Calculated properties

BaCu₂Si [No. 166], nickel dopant on a copper site, 1-in-16 replacement
functional: MS-B86bl
electronic DOS in a window of about ±0.4 eV centered on the Fermi energy: 0.435 states/eV per atom